formula; space group; case; theory; result
Ba2AlTaO6; Fm-3m; W incorporated on the Ta sublattice (WTa), substitution level 1/4; PBEsol+SOC; "net magnetic moment of the simulation cell (spin only) 0.968 μB; largest local spin magnetic moment μ_spin 0.625 μB; magnitude of the largest atomic orbital magnetic moment 0.476 μB"
Ag2Al2SeS3; C2; -; PBEsol; effective mass of electrons 0.19 m_0